DFT results

NiAuGe2 (space group P-3m1) / r2SCAN / ratio of the two largest principal plasma energies (smaller/larger): 1 / solar absorption efficiency of a flat surface: 33 % / visible light transmission (VLT) at 10 nm film thickness: 25 % / −ε1/ε2 at 633 nm: 0.42 / reflectance at 633 nm: 64 % / difference in %R between polarizations (λ = 633 nm): 4 points
FeB-type ZrGe / r²SCAN+rVV10 / ratio of the two largest principal plasma energies (smaller/larger): 0.95 / solar absorption efficiency of a flat surface: 46 % / visible light transmission (VLT) at 10 nm film thickness: 27 % / −ε1/ε2 at 633 nm: 0.00 / reflectance at 633 nm: 51 % / difference in %R between polarizations (λ = 633 nm): 5 points